r2SCAN on HSE06 geometries predicts that Co$_{Si}$ in 3C-silicon carbide in F-43m, no. 216 (3C polytype, charge 0, spin 1/2, about Cs symmetry, nucleus: Co with 4 C at 1.93 to 1.94 Å, part of the defect and with the most spin) has a Voronoi spin population of the atom of 0.807 electrons.

r2SCAN on HSE06 geometries gives the Y$_{La}$–Y$_{La}$ complex in hexagonal lanthana in P-3m1, no. 164 (charge -1, spin 1/2, about C1 symmetry, nucleus: La with 7 O at 2.31 to 2.74 Å, 3.97 Å from the atom with the most spin) (remark: the defect's images may have set the spin's place) a Voronoi spin population of the atom of 0.008 electrons.

r2SCAN on HSE06 geometries predicts that the Hf$_{Al}$–Ge$_{Al}$ complex in w-aluminum nitride (charge +1, spin 1/2, about C1 symmetry, nucleus: N with 2 Al at 1.87 to 1.88 Å, 1 Ge at 1.94 Å and 1 Hf at 2.05 Å, 1.94 Å from the atom with the most spin) (remark: this charge is never the stable one) has a Voronoi spin population of the atom of 0.118 electrons.

r2SCAN on HSE06 geometries gives Re$_{Si}$ in β-silicon nitride (charge +2, spin 1/2, about Cs symmetry, nucleus: Si with 4 N at 1.70 to 1.78 Å, 3.03 Å from the atom with the most spin, mean of 2 alike) a Voronoi spin population of the atom of 0.011 electrons.

hybrid DFT (HSE06) gives the Y$_{Al}$–Hf$_{Al}$ complex in corundum (aluminum oxide) (charge 0, spin 1/2, about C3 symmetry, nucleus: Y with 6 O at 2.09 to 2.28 Å, part of the defect, 2.82 Å from the atom with the most spin) a Voronoi spin population of the atom of 0.158 electrons, a net s-electron spin within the atom's projector augmented-wave sphere of 0.006 electrons, a net p-electron spin within the atom's projector augmented-wave sphere of 0.010 electrons, a d contribution to the site's PAW-sphere spin magnetisation of 0.173 electrons and a N$_{f}$↑ − N$_{f}$↓ in the atom's PAW sphere of 0.015 electrons.

r2SCAN on HSE06 geometries gives the O$_{i}$–Te$_{Si}$ complex in diamond cubic silicon (charge +1, spin 1/2, about Cs symmetry, nucleus: Te with 4 Si at 2.58 to 2.68 Å, part of the defect, 2.68 Å from the atom with the most spin) (remark: probably depends on the cell's size) a Voronoi spin population of the atom of 0.013 electrons.

r2SCAN on HSE06 geometries predicts that the W$_{Hf}$–S$_{O}$ complex in monoclinic hafnia in P2$_{1}$/c, no. 14 (charge 0, spin 1, on the O site with 3 Hf at a mean 2.08 Å, about C1 symmetry, nucleus: W with 6 O at 2.07 to 2.18 Å and 1 S at 2.28 Å, part of the defect and with the most spin) has a Voronoi spin population of the atom of 1.432 electrons.

hybrid DFT (HSE06) gives the Ta$_{Zr}$–Si$_{Zr}$ complex in m-zirconium dioxide (charge 0, spin 1/2, about C1 symmetry, nucleus: Si with 3 O at 1.66 to 1.69 Å, part of the defect and with the most spin) (remark: this charge is never the stable one) a Voronoi spin population of the atom of 0.611 electrons, a net s-electron spin within the atom's projector augmented-wave sphere of 0.174 electrons, a net p-electron spin within the atom's projector augmented-wave sphere of 0.174 electrons and a d contribution to the site's PAW-sphere spin magnetisation of 0.007 electrons.